{"formula": "SnS2", "case": "sheet, +3% biaxial strain in its plane", "xc": "DFT-r2SCAN", "average nearest-neighbor distance [Å]": 2.606, "thickness d from the bottommost to the topmost atom [Å]": 2.848, "shortest S–neighbor distance in the first coordination shell [Å]": 2.606, "maximum distance from S to its first-shell neighbors [Å]": 2.606}
{"formula": "boron nitride (BN)", "sg": "F-43m", "case": "+2.4% shear strain between [110] and [001]", "xc": "DFT-HSE06", "average nearest-neighbor distance [Å]": 1.542, "shortest N–neighbor distance in the first coordination shell [Å]": 1.542, "maximum distance from N to its first-shell neighbors [Å]": 1.574}
{"formula": "AgBa2CuSb2", "sg": "P-6m2", "case": "+2% uniaxial strain along [11-20], other dimensions held", "xc": "DFT-r2SCAN", "average nearest-neighbor distance [Å]": 3.029, "shortest Ag–neighbor distance in the first coordination shell [Å]": 2.755, "maximum distance from Ag to its first-shell neighbors [Å]": 2.773}
{"formula": "Ba3Ge2O6Sr", "sg": "P-3m1", "case": "+2% biaxial strain in the (10-10) plane, other dimensions held", "xc": "DFT-HSE06", "average nearest-neighbor distance [Å]": 2.146, "shortest O–neighbor distance in the first coordination shell [Å]": 1.841, "maximum distance from O to its first-shell neighbors [Å]": 1.849}
{"formula": "AsCdK4P", "sg": "R3m", "case": "on the lattice of K4ZnAsP", "xc": "DFT-r2SCAN", "average nearest-neighbor distance [Å]": 2.894, "⟨dNN⟩ (Cd site, 2-fold coordination) [Å]": 2.415}
{"formula": "yttrium bromide (YBr3)", "sg": "P63/m", "case": "on the lattice of CeBr3", "xc": "DFT-PBEsol", "average nearest-neighbor distance [Å]": 2.957, "⟨dNN⟩ (Y site, 9-fold coordination) [Å]": 3.031}
{"formula": "N8SiSn5", "sg": "R-3m", "case": "on the lattice of Sn5GeN8", "xc": "DFT-r2SCAN", "average nearest-neighbor distance [Å]": 2.048, "⟨dNN⟩ (Si site, 6-fold coordination) [Å]": 2.009}
{"formula": "BeGe2MgP4", "sg": "I-4", "case": "on the lattice of MgBeSi2P4", "xc": "DFT-r2SCAN", "average nearest-neighbor distance [Å]": 2.239, "⟨dNN⟩ (Ge site, 4-fold coordination) [Å]": 2.304}